Simulation summary

a-Ga-Zn-O (cation ratio Ga:Zn = 1:5), Zn atom (bonded to 4 O; to 3 O without the defect; 3.98 Å from the defect) at an O vacancy (charge 0; the missing O was bonded to 1 Ga and 3 Zn; nearest metals Zn at 1.6 Å, Ga at 1.6 Å, Zn at 2.4 Å, Zn at 2.4 Å and Ga at 3.2 Å) | LAK on r²SCAN geometries (remark: such values missed their lab check; a learned potential made the glass) | ⁶⁷Zn C_Q: -39.7 MHz
θ-aluminum oxide, nitrogen replacing oxygen (NO), O site, CN = 3 (Al), d_avg = 1.83 Å, M = 0 μB (q = +3), 1 μB (q = +2) | DFT-HSE06 (remark: it has rearranged away from the named sites; the same atoms are lower as another defect) | (2+/3+) defect level above the top of the valence band: 0.43 eV | (2+/3+) defect level below the bottom of the conduction band: 6.15 eV
gas-phase dissociative ionization e⁻ + GeMe3(NiPr2) → GeMe3⁺ + NiPr2 + 2 e⁻ | ωB97M-V//ωB97X-D3(BJ) (remark: not checked against measurements) | thermodynamic threshold energy at 0 K: 9.37 eV
monoclinic hafnia [No. 14], niobium–silicon defect pair (NbHf–SiHf), total magnetization (μB): 1 for q = 0, 2 for q = -1, metastable minimum for q = -1 | HISS (remark: such barriers missed their lab check, and real ones can be far lower) | classical e⁻ capture barrier (CCD curve crossing, q_initial = 0): 0.00 eV | nonradiative electron capture barrier in the Marcus approximation, charge state 0 before capture: 0.00 eV